Q: What does r²SCAN give for a Zn atom (bonded to 4 O; 3.96 Å from the defect) at an O vacancy with one H 4.0 Å away (charge -1; as H on metal; the missing O was bonded to 2 In and 2 Zn; the metals nearest to the vacant site are In at 1.3 Å, In at 1.7 Å, In at 2.8 Å, Zn at 3.8 Å and Ga at 3.8 Å) in amorphous In-Ga-Zn-O (In:Ga:Zn = 3:1:2) (remark: such values missed their lab check; a learned potential made the glass; metals trap two of the electrons, and in HSE06 such forms are almost never as stable as charge +1)?
A: The quadrupole coupling C_Q of ⁶⁷Zn is 30.3 MHz and the field-gradient asymmetry η is 0.86.

Q: What does RPBE//rev-vdW-DF2 give for the reaction Ti(CH3)2Cp2(g) + 1/2 Si2Cl6(g) + 11/2 H2(g) → TiSi(s) + 6 C2H4(g) + 3 HCl(g) (remark: this method missed its lab check, putting depositions too far uphill)?
A: The electronic reaction energy is 1.75 eV, the reaction free energy with each gas at 1 bar (200 °C) is 0.01 eV, the reaction free energy with each gas at 1 bar (300 °C) is -0.44 eV and the reaction free energy with each gas at 1 bar (400 °C) is -0.87 eV.

Q: What does r²SCAN give for the recoil ejection of H from the surface of H-terminated Ge(110) (one H per surface Ge atom) (PKA: outermost H with 1 H–Ge bond to the surface, direction: outward normal, cell: 1.36 nm², temperature: 0 K) (remark: this method missed its lab check on differences between elements' cohesive energies)?
A: The frozen-atom removal energy (to take neutral H far away with every atom frozen) is 3.15 eV.

Task: estimate the RPBE//rev-vdW-DF2 result for the reaction 2 Co(s) + SiH4(g) → Co2Si(s) + 2 H2(g) (remark: not checked against measurements).
Answer: electronic reaction energy -1.20 eV, reaction free energy with each gas at 1 bar (200 °C) -1.69 eV, reaction free energy with each gas at 1 bar (300 °C) -1.78 eV and reaction free energy with each gas at 1 bar (400 °C) -1.87 eV